Simulation summary

With MACE-MPA-0 (machine-learned potential), we obtain for Al1 Cr1 La3 S7 (space group P63, hexagonal) a ΔE_f of -1.7 eV/atom.

Calculations on a neutral missing arsenic atom in As1 P1 Sb2 Zr4 (space group P-3m1, trigonal) (supercell of 32 atoms) with DFT (r2SCAN) yield an average displacement of first-nearest-neighbor atoms away from the defect site of -0.019 Å and a maximum host-atom displacement of 0.074 Å.

Calculations on the (10-10) C1 O2 Zr6 surface (space group P-31m, trigonal) (9.7 Å thick film) with DFT (PBEsol) yield an electron work function of 3.1 eV.

With hybrid DFT (HSE06), we obtain for the (010) Bi3 Ni1 surface (space group Pnma, orthorhombic) (4.1 Å thick film) (remark: doubtful: it includes the strain energy of another functional's geometry) a surface energy of 0.4 J/m^2.

Calculations on the (11-20) Ag2 Au1 Pt1 surface (space group P-6m2, hexagonal) (5.6 Å thick film) with DFT (LDA) yield an average DOS within approximately ±0.2 eV of the Fermi level of 0.509 states/eV per atom.

With DFT (r2SCAN), we obtain for a neutral barium self-interstitial in Ba1 Bi1 Se3 (space group P-1, triclinic) (30-atom cell, μ_i = μ_i(pure element)) a ΔE_f of -1.2 eV.

Calculations on neutral antisite germanium on the sulfur sublattice (next to 1 Cr, 1 Cu and 2 Ge) in Cr1 Cu1 Ge1 S4 (space group C2/m, monoclinic) (28-atom cell, μ_i = μ_i(pure element)) with DFT (r2SCAN) yield a ΔE_f of 2.7 eV.

Calculations on Ca1 Ir1 Ru1 Si2 (space group I-4m2, tetragonal) with r²SCAN+SOC yield an average DOS within approximately ±0.4 eV of the Fermi level of 0.403 states/eV per atom.

Calculations on the (010) Bi2 Fe1 Hf1 O6 surface (space group P21/c, monoclinic) (12.0 Å thick film) with DFT (PBEsol) yield an ionization potential of 4.1 eV.

Calculations on the (10-10) surface of Ti2RuAl3 (space group P63/mmc) (8.8 Å film) with HISS+SOC yield an electron work function of 3.9 eV.

Calculations on a nanosheet of ordered Hf0.8Zr0.2Se2 (space group C2/m, monoclinic) (1 monolayer) with HSE06+D3 yield an electron affinity (EA) of 4.8 eV.

With hybrid DFT (HSE06), we obtain for the (100) surface of Hf2Ni2Sn (space group P42/mnm) (14.0 Å film) an average DOS within approximately ±0.2 eV of the Fermi level of 0.438 states/eV per atom.

Calculations on Br substituting for Se (site 3 of 3) in Cd4Se3Te (space group R3m) (1 in 12) with MACE-MPA-0 (machine-learned potential) yield a substitutional energy of 0.1 eV.

With rVV10, we obtain for a nanosheet of As2 F12 Zn1 (space group P-1, triclinic) (1 monolayer) an electron affinity (EA) of 6.8 eV.

With r²SCAN+rVV10+SOC, we obtain for the (10-10) surface of Y3Pt2AgIn3 (space group P-62m) (6.7 Å film) a surface energy of 1.7 J/m^2.

Calculations on S1 Sb2 Sc3 (space group P-3m1, trigonal) with DFT (PBEsol) yield a minimum optical phonon frequency ω_min at the Γ point (imaginary modes negative) of 99.72 cm^-1.

With DFT (r2SCAN), we obtain for Hf1 N2 Sc1 (space group P4/mmm, tetragonal) a ΔE_f of -2.1 eV/atom.

Calculations on bismuth replacing selenium (next to 3 Cd and 3 Mg) in Cd2 Mg1 S1 Se2 (space group P3m1, trigonal) (1 out of 18) with r²SCAN+D3(BJ) yield a substitutional energy of 3.4 eV.

Calculations on nickel replacing platinum (4-fold site) in Ge4 Pt3 Ru1 Sr2 (space group P-4m2, tetragonal) (1 out of 9) with DFT (r2SCAN) yield a length of lattice vector a of 4.288 Å, a lattice parameter c of 10.42 Å, a mean distance between the dopant and its 4 nearest neighbours of 2.424 Å and a ΔV/V (per-atom volumes) of -0.724 %.

Calculations on a sheet of SbP (space group P-1) (4 layers) with HSE06+D3(BJ) (remark: doubtful) yield an electron work function of 4.5 eV.

With DFT (r2SCAN), we obtain for magnesium replacing copper in Cu1 Pt7 (space group Fm-3m, cubic) (1 out of 4) (remark: doubtful) a substitutional energy of -2.2 eV.

With DFT (r2SCAN), we obtain for zirconium replacing hafnium (site 1 of 3) in Hf5 Zn1 (space group Cmmm, orthorhombic) (1 out of 30) a length of lattice vector a of 4.381 Å, a unit-cell parameter b of 13.02 Å, a lattice parameter c of 4.369 Å, a mean distance between the dopant and its 12 nearest neighbours of 3.079 Å and a ΔV/V (per-atom volumes) of 0.134 %.

With rVV10, we obtain for a nanosheet of As1 Cl1 Te1 (space group P3m1, trigonal) (1 monolayer) a cleavage energy E_cl of 0.5 J/m^2.

Calculations on Co1 Ge1 Mo1 (space group Pnma, orthorhombic) with OFR2 (remark: doubtful: it includes the strain energy of another functional's geometry) yield a ΔE_f of -0.1 eV/atom.